[PBEsol] beta-LiAsSe2: lattice parameter a = 12.23 angstrom, b lattice parameter = 5.384 angstrom, lattice constant c = 5.476 angstrom, mass density = 4.812 g/cm³, mean nearest-neighbor separation = 2.470 angstrom, angle β between the conventional lattice vectors a and c = 113.4 °
[PBE] TiVO4 [I-4m2]: lattice parameter a = 3.771 angstrom, lattice constant c = 9.576 angstrom, mass density = 3.970 g/cm³, mean nearest-neighbor separation = 1.929 angstrom, average distance d_avg from V to the 6 nearest atoms = 1.932 angstrom
[PBE] Ni4AgZn5 [P4/mmm], iron replacing nickel (Fe_Ni) (site 2 of 2), doped with 12.5% iron: lattice parameter a = 2.752 angstrom, lattice constant c = 17.16 angstrom, average bond length at the dopant site (12 nearest neighbors) = 2.619 angstrom, change in average atomic volume = 0.533 %
[PBEsol] CdHgTe2 [R3m], indium replacing cadmium (In_Cd), doped with 14.3% indium (remark: doubtful): lattice parameter a = 4.623 angstrom, lattice constant c = 22.58 angstrom